compound	symmetry	case	functional	remark	result
lone Mn adatom on the bare (010) face of NiSi (space group No. 62 in the Pnma setting, b shortest)	-	-	transition-state theory on RPBE with r²SCAN+rVV10's prefactor	the same calculation in r2SCAN+rVV10 missed its lab check on barriers; the thin slab distorts; the surface is metastable, as it has a lower form	k_hop per path along the easiest direction (T = 25 °C) 0.16 s⁻¹; k_hop per path along the easiest direction (T = 100 °C) 80 s⁻¹; k_hop per path along the easiest direction (T = 250 °C) 94000 s⁻¹; k_hop per path along the easiest direction (T = 400 °C) 4.7e+06 s⁻¹
Si	P63/mmc, #194	hexagonal-diamond structure, in tension along [2-1-10], other stresses relaxed	DFT-r2SCAN	-	lateral strain in the [0001] direction at 15% elongation -1.9 %; lateral strain in the [0001] direction at 17.5% elongation -2.3 %; lateral strain in the [0001] direction at 20% elongation -2.7 %; lateral strain in the [0001] direction at 22.5% elongation -3.3 %; lateral strain in the [0001] direction at 25% elongation -3.9 %; lateral strain in the [0001] direction at 25.6% elongation -4.0 %
β-Si3N4(0001) with 6.0 NH2/nm² and 6.0 NH/nm²	-	band of the symmetric N-H stretch of hydrogen-bonded NH2 bonded to Hf and Si (one mode per cell) at the reacting site after the step N-HfCl3* + N2H4 → N-HfCl2(NHNH2)* + HCl (earlier: HfCl4 binds at N-H and loses Cl as HCl), cell area 1.5 nm²	r²SCAN+rVV10	not checked against measurements; the product may have lower forms	per-cell infrared absorption intensity for light polarized normal to the surface 11 km/mol
orthorhombic Ta3N5	-	Mn substituting for Ta, 8f Wyckoff site, 6 N neighbours, mean distance 2.09 Å	DD-RSH-CAM	-	shortest Mn–N bond length, q = +2 1.88 angstrom; magnitude of the Mn displacement from its lattice site for defect charge +2 0.19 angstrom; shortest Mn–N bond length, q = +1 1.91 angstrom; magnitude of the Mn displacement from its lattice site for defect charge +1 0.18 angstrom; shortest Mn–N bond length, q = -1 2.01 angstrom; magnitude of the Mn displacement from its lattice site for defect charge -1 0.10 angstrom
InGaZnO4	P2/m	Hf on In's site next to interstitial O, with its cations ordered, on the In site with 6 O neighbours at a mean 2.19 Å, net spin 1 μB at charge 0 and 0 μB at charge -1	DD-r²SCAN	one charge is never the lowest (negative U)	acceptor ionization energy (0/−) 2.92 eV; (0/−) level's depth below the conduction band minimum 1.16 eV
tetragonal SrTiO3(001) (clean, TiO2-terminated)	-	etch step Br2(g) → Br (on 1 O) + Br (on 1 Ti) (Br2 breaking its Br-Br bond), 1.21 nm² surface cell	ωB97M-V//r²SCAN+rVV10	not checked against measurements	ΔE_ads before reaction (negative if bound) -0.47 eV; E(product) − E(separated reactants) -0.84 eV
CH3 adsorbed on Al-terminated Ni2Al3(10-11)	-	-	detailed balance with unit sticking on optB88-vdW//rev-vdW-DF2	the same calculation in rev-vdW-DF2 missed its lab check on binding energies	log10(kd/s⁻¹) for desorption at 200 °C -11.3; log10(kd/s⁻¹) for desorption at 300 °C -6.7; log10(kd/s⁻¹) for desorption at 400 °C -3.4
substitutionally Br-doped HfS2 (P-3m1, 5.56% of S sites, 1.7×10²¹ cm⁻³)	-	layered bulk, neutral dopants in a periodic supercell, undoped r2SCAN+rVV10 lattice parameters, without SOC	r²SCAN on r²SCAN+rVV10 geometries	not checked against measurements	calculated bandgap of the undoped material 1.388 eV
heavily tellurium-doped BAs (F-43m, 1.1×10²¹ dopant atoms/cm³ on 3.12% of the arsenic sites)	-	periodic neutral impurities, r2SCAN lattice of the undoped host, spin-orbit coupling neglected	TASK on r²SCAN geometries	not checked against measurements	EV(doped) − EV(undoped) with the host cores aligned -0.055 eV; retained spectral weight at the valence band maximum (VBM) 100 %; tellurium character of the valence band edge 2.1 %; ΔEC on doping (host-core aligned) -0.108 eV; fraction of spectral weight preserved at the conduction band edge 99 %; fraction of the conduction band edge state on tellurium 6.6 %
hydroxylated monoclinic HfO2(-111), with 2.3 terminal OH and 2.3 bridging OH per nm²	-	band of the antisymmetric deformation of CH3 bonded to C (4 modes per cell) at the reacting site after the step O-H* + GaEt3 → O-GaEt2* + C2H6, 1.3 nm² cell	DFT-PBEsol	not checked against measurements; the product may have lower forms	per-cell infrared absorption intensity for light polarized normal to the surface 9.8 km/mol
gaseous As2	-	name: diarsenic	binary-encounter-Bethe (BEB) theory on G0W0 levels//ωB97X-D3(BJ)	this method missed its lab check	peak total electron-impact ionisation cross-section 8.86 Å²
amorphous GaF3	-	ligand transfer F* + SiCl4 → Cl* + SiFCl3, which hands Cl to a top Ga atom (originally bonded to 5 F), 1.39 nm² cell	HSE06-D3(BJ)//r²SCAN+rVV10	not checked against measurements; one site of one small amorphous model	ΔE_ads before reaction (negative if bound) -0.58 eV; net reaction energy including product desorption, relative to the separated reactants -0.89 eV; final-state energy before desorption, relative to the separated reactants -1.36 eV; energy change on desorption of the gaseous product 0.47 eV
amorphous SiO2 between TiN(001) electrodes with 1.7 more O per nm²	-	Ti atom (bonded to 4 N at 2.08 to 2.12 Å; 2.1 Å from the defect's centre; 2.1 Å into the electrode from the electrode's other outer plane) at an N vacancy (4.2 Å into the electrode from the electrode's outer plane) in a stack	r²SCAN ΔSCF	atoms' shifts narrowly missed their lab check; one small model of the interface	Ti 2p chemical shift relative to the same atom in the absence of the defect -0.43 eV
MFM capacitor at 0 V (ferroelectric: tetragonal P4mm PbZr0.5Ti0.5O3 (001), both electrodes: Cu (001))	-	16 cation planes thick, ending in (Zr,Ti)O2 below and PbO above, ordered alloy, fcc Cu strained to fit the film, single domain, polarized toward the top interface	r²SCAN+rVV10	the same calculation in HSE06 missed its lab check	EC − EF at the interface that the polarisation points away from 1.44 eV; n-type SBH (polarization into the interface) 0.96 eV; hole barrier Φh at the interface with negative bound polarization charge 1.37 eV; p-type Schottky barrier with polarisation pointing towards the interface 1.85 eV
a-Ni36Al24O40	-	melt-quench structure, FM start, frozen ions, spin-up and spin-down conductivities added	r²SCAN + Kubo-Greenwood on PBEsol geometries	the same calculation in PBEsol missed its lab check on glasses; the cells have too few levels near the Fermi level for a sure extrapolation; spin mixing could raise it; the true value may be far higher, owing to localization; its elements have begun to separate, so it may depend on the cell's size; one sample has a void; this functional tends to overestimate metals' moments; a learned potential made the glass	ρ0 705 μΩ cm
the reaction (CH3)3CNH2* → CH3C(CH2)(CH3)NH2* + H* on Mo(110) precovered with 10.7 F per nm²	-	1.12 nm² cell	rev-vdW-DF2	the layer has a lower arrangement that the search missed; the layer rearranges into a higher form than its reference, and a lower one may exist	C–H distance in the transition state, breaking bond 1.54 angstrom; modulus of the imaginary harmonic frequency of the transition structure on a rigid slab 1039 cm-1; Q_ads^TS (Bader, net) -0.14 e; ZPE(TS) − ZPE(reactant state) -0.18 eV
the reaction Ni(dmap)2* → Ni(dmap)* + dmap* on Al-terminated NiAl(100)	-	dmap: 1-dimethylamino-2-propoxide	harmonic transition-state theory on r²SCAN+rVV10//rev-vdW-DF2	the same calculation in rev-vdW-DF2 missed its lab check on barriers; a bond is so stretched that an adsorbate may be little more than its pieces	base-10 logarithm of the forward reaction rate constant in s⁻¹ at 200 °C 10.2; base-10 logarithm of the forward reaction rate constant in s⁻¹ at 300 °C 10.7; base-10 logarithm of the forward reaction rate constant in s⁻¹ at 400 °C 11.0
Os2Al3	I4/mmm	randomly placed Os atoms on Al sites, 6.0 per 100 lattice sites, or 10% of the Al sites, begun with parallel moments, atoms at rest, averaged over directions	r²SCAN + Kubo-Greenwood on PBEsol geometries	over 15% unsure, as the sampled cells differ; some moments ended antiparallel, which may not be the lowest order; this functional tends to overestimate metals' moments	ρ0↓ (↓ = spin antiparallel to the starting moments) 510 μΩ cm
Ti2CN	I41/amd, #141	vacancy-assisted Ca migration, ordered compound, not a random alloy, X_Ti–V_Ti pair (X = migrating atom)	RPBE on r²SCAN geometries	not checked against measurements; activation energies built on it missed their lab check	activation energy for migration in three dimensions 4.09 eV; peak energy of the highest impurity–vacancy exchange step, measured from the most strongly bound impurity–vacancy pair 3.34 eV
amorphous SiO2 with 4.1 OH/nm²	-	loss peak (mostly the bend of OH bonded to Si) in the infrared difference spectrum (after less before, reacting groups only, field normal to the surface, 20 cm-1 line width) of the step (O)2Hf(NEtMe)2* + H2O → (O)2Hf(NEtMe)(OH)* + HNEtMe (earlier: Hf(NEtMe)4 binds at O-H and loses NEtMe as HNEtMe, then the grafted group loses NEtMe as HNEtMe to another O-H), cell area 1.5 nm²	r²SCAN+rVV10	not checked against measurements; one small patch, and a learned potential made the glass; the product may have lower forms	IR band strength lost per cell, taken as that of one line with the same peak amplitude 13 km/mol
organosilicate glass (SiCOH) with 25% of its bridges as Si-CH2-Si (Si32C16O48H32 model)	-	reaction Si-C + CH3OH → Si-OCH3 + H-C of one molecule with one Si-C bond, at a typical Si–C linkage of 1.85 Å, target Si bonded to 2 O and 2 C, leaving C to 2 H and 2 Si, with Si–C–X angles of 109°, 109° and 110°	PBE0-D3(BJ) on r²SCAN+rVV10 geometries	not checked against measurements; the glass is a bond-switching model	pre-reactive complex energy relative to the separated reactants (free molecule and empty glass) -0.11 eV
Pt substituting for Si, plus added H, near the SiO2/Si(001) interface in structural model 3	-	d_int = 3.4 Å (in Si, from interface #1)	DFT-r2SCAN	one site in one model; not checked against measurements	binding energy of H relative to a free H atom (positive if bound), charge state +1 before and after binding 2.53 eV; binding energy of H relative to a free H atom (positive if bound), charge state -1 before and after binding 2.63 eV; binding energy of H relative to a free H atom (positive if bound), charge state -2 before and after binding 2.66 eV; H detachment energy to a free atom (electron chemical potential at the Si valence band top, positive if bound) 2.35 eV; binding energy Eb with respect to a free H atom (EF at Si mid-gap, Eb > 0 if bound) 2.39 eV; energy gained on binding a free hydrogen atom when the Fermi level lies at the conduction band minimum of silicon 2.63 eV
unmodified ZrO2(001) in the monoclinic phase	-	ordered monolayer of the thiol C10H5F17S (R-SH → RS* + H*, R = 1H,1H,2H,2H-perfluorodecyl, H* on a surface anion), packing density 2.48 molecules/nm², 2 per supercell	r²SCAN+rVV10 on rev-vdW-DF2 geometries	this kind of calculation missed its lab check; such changes were mostly too negative; the surface may rebuild to a lower form; includes a rearrangement of the surface	vacuum level shift ΔE_vac on coating, excluding band bending 0.41 eV
W-decorated Σ9 (221)[1-10] symmetric tilt grain boundary in fcc Rh	-	replacing Rh, 1.15 solute atoms per nm²	LAK + Landauer transport	the same calculation in r2SCAN missed its lab check on pure metals' clean boundaries; may not be converged	solute-induced increase in specific grain boundary resistance 0.047 fΩ m²; specific resistance 0.443 fΩ m²; 1 − T̄ (T̄ = mean electron transmission probability) 50.2 %; area-normalized Landauer conductance 1.132 ×10¹⁵ S/m²
gas-phase ligand exchange Ir(acac)3 + BH3 → IrH(acac)2 + BH2OC(CH3)(CHC(CH3)(O))	-	acac: acetylacetonate	PBE0-D3(BJ)//ωB97X-D3(BJ)	not checked against measurements	enthalpy of the singlet transition state for step 1 of 2 relative to the separated reactants at 298 K 14.9 kJ/mol
reaction Ti(N(CH3)2)2(NH3)Cl2* → Ti(N(CH3)2)2(NH3)Cl* + Cl* on N/Ti-terminated TiN(100)	-	-	harmonic transition-state theory on optB88-vdW//rev-vdW-DF2	the same calculation in rev-vdW-DF2 missed its lab check on barriers; a lower minimum than the products' lies just after the saddle	log10 of the reverse rate constant in s⁻¹ at 300 °C, per site at unit coverages 11.1
AlAs (F-43m) with O on 3.12% of the As sites (6.8×10²⁰ cm⁻³)	-	periodic array of neutral dopants, at the undoped r2SCAN lattice, site symmetry 3m, no spin-orbit coupling	TASK on r²SCAN geometries	not checked against measurements; one dopant per cell can't show mixed charge states	free carriers per dopant in the host bands 0.00
zircon (ZrSiO4)	-	oxygen divacancy, spin-1/2 center with charge +1 and roughly C_2v symmetry	DD-PBE0 on HSE06 geometries	-	total spin population on the O atoms 0.27 electrons; total spin population on the Si atoms 0.37 electrons; total spin population on the Zr atoms 0.36 electrons
amorphous Ga2O3	-	O atom (bonded to 3 Ga; 3.62 Å from the defect) at an O vacancy holding one H (charge -1; as H on metal; the missing O was bonded to 3 Ga; nearest metals Ga at 1.7 Å, Ga at 1.9 Å, Ga at 2.1 Å, Ga at 3.1 Å and Ga at 3.3 Å)	LAK on r²SCAN geometries	such values missed their lab check; a learned potential made the glass; metals trap two of the electrons; includes a lasting rearrangement of the glass	C_Q (e²qQ/h) of ¹⁷O 5.35 MHz
(01-12)-oriented InF3 surface	-	reaction In(OH)* + 2 F* → In vacancy + InF2(OH)(g) at a top In atom (originally bonded to 6 F), 1.17 nm² surface cell	HSE06-D3(BJ)//r²SCAN+rVV10	not checked against measurements	energy to desorb the etch product 5.01 eV
hexagonal La2O3	P-3m1	N on O's site next to Si on La's site, charge +1, spin 1/2, on the O site with 6 La at a mean 2.73 Å, about Cs symmetry, nucleus: O with 4 La at 2.33 to 2.41 Å, 3.0 Å from the atom with the most spin, mean of 2 alike	r²SCAN on HSE06 geometries	this charge is never the stable one	¹⁷O quadrupole coupling constant 0.28 MHz; spin density integrated over the atom's Voronoi cell 0.004 electrons
Gd-doped polar orthorhombic Hf0.5Zr0.5O2 (Pca2₁) with Gd on 12.5% of cation sites and charge-compensating vacancies on 3.12% of O sites	-	Hf14Zr14Gd4O62 SQS (one configuration), (001) film strained biaxially by -2%, collective polarization reversal, anions crossing the cation planes, Pbcm-mediated	DFT-PBEsol	not checked against measurements	activation barrier for ferroelectric switching 170.8 meV per formula unit; E_reversed − E_initial (dopants fixed in place) 25.7 meV per formula unit; half the switched polarization along c 71.1 μC cm⁻²